DFT results

| crystal | space group | system | theory | result |
|---|---|---|---|---|
| 3-atom Fe cluster on the bare m-HfO₂(1̄11) surface | - | most stable isomer not lying flat on the surface | r2SCAN+rVV10 | shortest Fe-Fe internuclear distance in the cluster 2.22 Å; shortest distance to a surface O atom 1.88 Å; cluster net charge from Bader analysis 0.40 e; sum of the Hirshfeld spin moments of the cluster atoms 8.4 Bohr magnetons; adhesion energy from a single-point free-cluster reference at the supported geometry (positive if bound) 3.34 eV |
| Al₃Sc | Pm3̄m | He bound to the Sc vacancy, nearest neighbors of He: 12 Al | r²SCAN | Bader charge on He -0.09 e; He Bader volume 6.4 Å³ |